Computed values

Q: What does rev-vdW-DF2 give for the band of the wag of NH2 bonded to Si (mixed with the Si-N stretch of NH2 bonded to Si; 3 modes per cell) at the reacting site before the step N-H* + SiMe3(NMe2) → N-SiMe3* + HNMe2 on NH2/H-terminated Si(100)-(2×1) (one of each per dimer, all NH2 on the same side of the dimer row) (in-plane cell area of 1.2 nm²) (remark: not checked against measurements; less sure, as it couples to atoms that were held)?
A: The per-cell infrared absorption intensity for light polarized normal to the surface is 150 km/mol.

Task: estimate the rev-vdW-DF2 result for the band of the N-C stretch of CH3 bonded to N (mixed with the N-C stretch of CH2 bonded to C and N; skeletal bend at Hf bonded to three N and O; the 2nd highest in wavenumber of 3 such; one mode per cell) at the reacting site after the step O-H* + Hf(NEtMe)4 → O-Hf(NEtMe)3* + HNEtMe on amorphous SiO2 with 4.1 OH per nm² (1.5 nm² cell) (remark: not checked against measurements; one small patch, and a learned potential made the glass; the product may have lower forms).
Answer: per-cell infrared absorption intensity for light polarized normal to the surface 0.8 km/mol

Q: What does r2SCAN+rVV10 give for the band of the Si-C stretch of CH3 bonded to Si (mixed with the skeletal bend at Si bonded to C and three N; the higher in wavenumber of 2 such; one mode per cell) at the reacting site after the step N-H* + SiMe2(NMe2)2 → N-SiMe(NMe2)2* + CH4 on β-Si3N4(0001) functionalized with NH2 at 6.0/nm² and NH at 6.0/nm² (in-plane cell area of 1.5 nm²) (remark: not checked against measurements; the product may have lower forms)?
A: The per-cell infrared absorption intensity for light polarized normal to the surface is 0.9 km/mol.

Q: What does r2SCAN+rVV10 give for the band of the rock of CH3 bonded to C (mixed with the rock of CH3 bonded to N; the highest in wavenumber of 3 such; 4 modes per cell) at the reacting site after the step O-H* + Hf(NEtMe)4 → O-Hf(NEtMe)3* + HNEtMe on OH/H-terminated Ge(100)-(2×1) (one of each per dimer, all OH on the same side of the dimer row) (in-plane cell area of 1.3 nm²) (remark: not checked against measurements; this method's intensities are noisy on Si and Ge, and weak ones by twofold or more; the product may have lower forms)?
A: The per-cell infrared absorption intensity for light polarized normal to the surface is 13 km/mol.

Task: estimate the DFT (PBEsol) result for the band of the skeletal bend at La bonded to five F and three O (mixed with the antisymmetric La-O stretch of O bonded to three La; the higher in wavenumber of 2 such; one mode per cell) on fluorinated hexagonal La2O3(0001), with 15.0 F per nm² (in-plane cell area of 1.2 nm²) (remark: not checked against measurements; one of several forms of this termination; rough, from few k-points).
Answer: per-cell infrared absorption intensity summed over x and y in the surface plane 55 km/mol

Task: estimate the DFT (PBEsol) result for the band of the antisymmetric deformation of CH3 bonded to Si (6 modes per cell) at the reacting site after the step O-H* + SiMe3(NMe2) → O-SiMe3* + HNMe2 on hydroxylated m-HfO2(-111) with 2.3 terminal and 2.3 bridging OH groups per nm² (in-plane cell area of 1.3 nm²) (remark: not checked against measurements; the product may have lower forms; rough, from few k-points).
Answer: per-cell infrared absorption intensity summed over x and y in the surface plane 6.9 km/mol

Q: What does DFT (PBEsol) give for the band of the in-plane vibration of H bonded to three Ru (the lower in wavenumber of 2 such; one mode per cell) at the reacting site after the step aniline → NHPh* + H* (aniline dissociates at a bond to H) on pristine Ru(0001) slab (in-plane cell area of 1.0 nm²) (remark: not checked against measurements; the product may have lower forms)?
A: The per-cell infrared absorption intensity for light polarized normal to the surface is 0.2 km/mol.

Task: estimate the rev-vdW-DF2 result for the band of the umbrella of CH3 bonded to C (2 modes per cell) at the reacting site after the step O-H* + Hf(MeCp)2Me(OMe) → O-Hf(MeCp)2(OMe)* + CH4 on (0001)-oriented α-Al2O3 with a hydroxylated surface (15.3 bridging OH sites/nm²) (in-plane cell area of 1.4 nm²) (remark: not checked against measurements; the product may have lower forms).
Answer: per-cell infrared absorption intensity for light polarized normal to the surface 0.1 km/mol